PET-OMAD-S (machine-learned potential) predicts that AsIn5PSb3 [Imm2] has a θD from the mean sound velocity of 205.8 K.
PET-OMAD-S (machine-learned potential) predicts that Au5Hg2Pd2 [C2/m] has a θD from the mean sound velocity of 157.8 K.
PBEsol gives B4MoV2 [Immm] a θD from the mean sound velocity of 952.4 K.
PBEsol predicts that InPY2 [R-3m] has a θD from the mean sound velocity of 271.2 K.
PBEsol gives InSY3 [Cmcm] a θD from the mean sound velocity of 301.5 K.
PET-OMat-S (machine-learned potential) predicts that Ca2Mg2Ag5Au3In4 [Cm] has a θD from the mean sound velocity of 149.5 K.
r2SCAN gives Ag7AuGe2Sb [Cm] a θD from the mean sound velocity of 159.1 K.
SevenNet-0 (machine-learned potential) predicts that CaLa2O4RhS2 [P-1] has a θD from the mean sound velocity of 334.1 K.